Calculated properties

crystal; system; functional; remark; thermodynamic transition level ε(-1/-2) relative to the valence band maximum of amorphous SiO2 [eV]; energy from the -1/-2 transition level up to the amorphous SiO2 CBM [eV]
a Si vacancy near the interface of SiO2 on 4H-SiC(11-20); 0.7 Å into the 4H-SiC from interface 2, at a site bonded to 3 C + 1 O; HSE; "one site in one model; the defect moves or rebonds away from this site; includes a wider rearrangement of the stack; its rebonding leaves an atom further out short of a bond; this method missed its lab check"; 4.77; 2.70